Zr₃SnO₈ (#71) was studied in r2SCAN+rVV10 (remark: doubtful: it includes the strain energy of another functional's geometry), where its energy relative to the composition-weighted average of SnO₂ and ZrO₂ in their P42/mnm forms equals 19.79 meV/atom. Within vdW-DF-C09, ZrSnO₄ (#109) (remark: doubtful: it includes the strain energy of another functional's geometry) is found to have an energy relative to the composition-weighted average of SnO₂ and ZrO₂ in their P42/mnm forms of 35.99 meV/atom.